First-principles data

| Compound | Symmetry | Functional | R(589 nm) [%] | Real part of the complex refractive index at 589 nm | Imaginary part of the refractive index at 589 nm | Real part of the complex refractive index at 193 nm | Imaginary part of the refractive index at 193 nm |
|---|---|---|---|---|---|---|---|
| LaPt4Si | Cmmm | r2SCAN meta-GGA | 59.81 | 2.697 | 3.630 | 1.706 | 1.644 |